First-principles data

a-InGaZnO₄, reaction Ga-O + CH3OH → Ga-OCH3 + H-O of one molecule with one Ga-O bond, at one 1.86 Å bond picked as typical, with the attacked Ga bonded to 5 O, and the leaving O to 2 Ga, 1 In and 1 Zn at angles of 91°, 100° and 158° to the bond, with the molecule beside it, before it reacts by r2SCAN+rVV10 (remark: a learned potential made the glass; other bonds change too) → Bader charge of the attacked Ga 1.97 e, Bader charge of the leaving O -1.27 e, Bader charge of the molecule's O -1.24 e, Bader charge of the transferred H 0.65 e